Computed values

When a Zn atom (with a share of the trapped electrons; neighbours O at 1.97, 1.99 and 2.14 Å; nearest metal Zn at 2.54 Å; 1.82 Å from the defect) at an O vacancy (charge 0; the missing O was bonded to 1 In and 3 Zn; nearest metals Zn at 1.4 Å, Zn at 1.8 Å, In at 2.0 Å, Zn at 2.5 Å and Zn at 3.1 Å) in amorphous In-Zn oxide (In:Zn = 1:3) is calculated with r2SCAN ΔSCF (remark: not checked against measurements; a learned potential made the glass; the structure isn't a minimum in HSE06), the Zn 2p core-level binding energy shift relative to the Zn average in the defect-free film is 0.05 eV.